First-principles data

MgZn2-type Ru2Zr, (10-10)-oriented surface, thickness t = 4.4 Å
functional: DFT-PBEsol
specific surface energy: 2.68 J/m2

alpha-elemental iron, (111)-oriented surface, thickness t = 8.9 Å
functional: MACE-MPA-0 (machine-learned potential)
specific surface energy: 2.71 J/m2
observed: Fe (bcc, Im-3m): mean surface energy = 2.1 J/m²

orthorhombic Bi2Li9Sb [Immm], (001)-oriented surface, thickness t = 14.0 Å
functional: PET-MAD-S 1.6 (machine-learned potential)
specific surface energy: 0.59 J/m2

tetragonal HfZnZr [I4mm], (110)-oriented surface, thickness t = 11.4 Å
functional: DFT (LDA)
remark: doubtful: it includes the strain energy of another functional's geometry
specific surface energy: 1.92 J/m2